Calculations on a Sc substitutional on Hf paired with a N substitutional on O (Sc(Hf)–N(O)) in Hf1 O4 Zr1 (space group No. 7) (polar orthorhombic phase, Hf and Zr in alternate (001) planes, charge +3, at a 3-fold site of O, C1 symmetry, local vibrational mode: the 2nd highest of 2, an asymmetric O-N-O stretch) with r2SCAN (remark: its lab check passed, but had no case like this) yield a harmonic ¹⁴N → ¹⁵N isotope shift for the defect N atom of -17.7 cm⁻¹.
Calculations on a Si substitutional on Zr paired with a Ge substitutional on Zr (Si(Zr)–Ge(Zr)) in m-ZrO2 (charge 0, C1 symmetry, local vibrational mode: the 2nd highest of 2, mainly a stretch of O-Si) with r2SCAN (remark: its lab check passed, but had no case like this) yield a harmonic vibrational frequency shift on substituting ³⁰Si for the defect's ²⁸Si of -8.1 cm⁻¹ and a ¹⁶O → ¹⁸O isotope shift of the harmonic frequency for an O atom 1.65 Å from the defect Si atom of -25.9 cm⁻¹.
Calculations on a Si substitutional on Ga paired with an O substitutional on As (Si(Ga)–O(As)) in As1 Ga1 (charge +2, Cs symmetry, local vibrational mode: the highest of 4, shared by the defect's O and Si) with r2SCAN yield a harmonic vibrational frequency shift on substituting ³⁰Si for the defect's ²⁸Si of -10.1 cm⁻¹ and a harmonic ¹⁶O → ¹⁸O isotope shift for the defect O atom of -30.8 cm⁻¹.
Calculations on Ti on Al's site next to interstitial H in wurtzite AlN (space group P63mc) (charge -1, Cs symmetry, local vibrational mode: the highest of 3, mainly a stretch of Ti-H) with r2SCAN yield a change in harmonic wavenumber upon deuteration at the defect's H site of -530.4 cm⁻¹ and a H/D wavenumber ratio in the harmonic approximation on deuteration of the defect of 1.400.
With r2SCAN, we obtain for an O interstitial paired with an Al substitutional on Si (O(i)–Al(Si)) in 4H-SiC (4H polytype, charge +1, Cs symmetry, local vibrational mode: the 3rd highest of 4, mainly a stretch of Si-O, in a phonon gap) (remark: its lab check passed, but had no case like this) a harmonic ¹⁶O → ¹⁸O isotope shift for the defect O atom of -6.1 cm⁻¹ and an isotopic shift Δω in the harmonic approximation (¹³C relative to ¹²C at a site 1.97 Å from the Al of the defect) of -5.1 cm⁻¹.
With r2SCAN, we obtain for a H interstitial paired with a Mg substitutional on Ga (H(i)–Mg(Ga)) in Ga1 P1 (charge 0, Cs symmetry, local vibrational mode: the 4th highest of 6, mainly a stretch of P-Mg) (remark: the cell may be too small) a Δω_harm (²⁴Mg → ²⁶Mg at the defect Mg) of -7.6 cm⁻¹.
Calculations on a H interstitial paired with a Zr substitutional on La (H(i)–Zr(La)) in hexagonal La2O3 (charge +2, C1 symmetry, local vibrational mode: the 2nd highest of 3 found about its light atoms, a bend or wag of H across its bond to O) with r2SCAN (remark: the structure may be metastable in r2SCAN; further local modes may be missing) yield a change in harmonic wavenumber upon deuteration at the defect's H site of -308.3 cm⁻¹ and a H/D wavenumber ratio in the harmonic approximation on deuteration of the defect of 1.393.
With r2SCAN, we obtain for a H interstitial (H(i)) in Ca1 F2 (space group No. 225) (charge +1, D2h symmetry, local vibrational mode: the 2nd highest of 3, a bend or wag of H across its bonds to F and F) a change in harmonic wavenumber upon deuteration at the defect's H site of -471.2 cm⁻¹ and a H/D wavenumber ratio in the harmonic approximation on deuteration of the defect of 1.405.